compound	case	method	remark	lower bound of log10 of the TiN(100)-to-SiO2 uptake-rate ratio at 150 °C	lower bound of log10 of the TiN(100)-to-SiO2 uptake-rate ratio at 250 °C	lower bound of log10 of the TiN(100)-to-SiO2 uptake-rate ratio at 350 °C	upper limit of the common logarithm of the ratio of the uptake rate on the (100) surface of TiN to that on SiO2 at 150 °C	upper limit of the common logarithm of the ratio of the uptake rate on the (100) surface of TiN to that on SiO2 at 250 °C	upper limit of the common logarithm of the ratio of the uptake rate on the (100) surface of TiN to that on SiO2 at 350 °C
bare TiN(100) versus amorphous SiO2 with 4.1 OH per nm²	initial uptake of bis(ethylbenzene)molybdenum after the inhibitor butanal (100 Pa; a full layer wherever it stays), precursor at 10 Pa	transition-state theory on r2SCAN+rVV10 (no better than guessing on published processes)	this method missed its lab check on sticking probabilities; first steps on ideal surfaces, not a film's selectivity; one patch of a glass that a learned potential made; the limits are for a further step that takes 1 s or no time; the slab has a lower form; this approach missed its lab check on selectivity; uptake on SiO2 is rough; uptake on TiN(100) is rough	-47.8	-38.6	-32.4	-46.3	-34.8	-27.0